The reaction Al(hfac)2* + F* + Hhfac(g) → Al(hfac)3* + HF(g) at a top Al atom (originally bonded to 6 F) on sixfold-coordinated site on the α-AlF$_3$ (01$\bar{1}$2) surface (1.92 nm² cell) was studied in RPBE//r²SCAN+rVV10 (remark: not checked against measurements; a state may be metastable), where its reaction energy of ligand uptake equals 1.84 eV.